Computed values

compound, space group, case, theory, atomic volume [Å3/atom]
PbSi7C2Ge6, Imm2, -0.8% uniaxial strain along [001], DFT-LDA, 18.0
Ga5Si, P-62m, -, r²SCAN, 17.4
Cs2CaCd2Te4, C2/m, -, r2SCAN+D3(BJ)-ATM, 37.9
Al6Si5, R-3c, (0001) plane strained biaxially by -2.4%, MS-B86bl, 18.7